Calculated properties

With LDA, we obtain for Li7ZnSi4 in Cm (middle pair) a density of states within about 0.4 eV of the Fermi energy of 0.205 states/eV per atom.